Compound & Space group & System & Method & Result \\
\hline
HAlS$_{2}$ & Pmn2$_{1}$ & - & rev-vdW-DF2 & formation enthalpy -0.84 eV/atom \\
ordered Ta$_{0.5}$Nb$_{0.5}$W & Pmmm & - & vdW-DF-cx & density of states N(E) averaged over approximately E$_{F}$ ± 0.2 eV 0.687 states/eV per atom; Fermi velocity averaged over the Fermi surface 6.844 10⁵ m/s \\
CrHfCN & P21/c & - & GAM & density of states N(E) averaged over approximately E$_{F}$ ± 0.4 eV 0.357 states/eV per atom; electron spin polarization in an energy window around E$_{F}$ 64.20 %; maximum atom-resolved spin moment 2.785 Bohr magnetons \\
TlYbS$_{2}$ & P6$_{3}$/mmc & constrained to the CsYbS$_{2}$ lattice & DFT (r2SCAN) & bulk modulus K 31 GPa \\
Sn$_{2}$ZrPbO$_{6}$ & P4mm & under 7.5 GPa & DFT (r2SCAN) & volume per atom 13.5 Å3/atom \\
delta-Al3Ni2 & P-3m1 & +2.25% shear strain between [1-100] and [0001] & PBEsol+DMFT & long-time d-shell moment in the paramagnet (maximum over sites) 0.000 Bohr magnetons; largest instantaneous d-shell moment m$_{inst}$ 0.938 Bohr magnetons; quasiparticle mass renormalisation 1.101 \\
Pb3HfTi2O9 & Pm & - & MACE-MPA-0 (machine-learned potential) & volume per atom 14.4 Å3/atom \\
ordered Cu$_{2}$SiTe$_{0.5}$Se$_{2.5}$ & Cm & - & hybrid DFT (HSE06) & computed smallest valence-to-conduction band gap at the same k-point 0.868 eV \\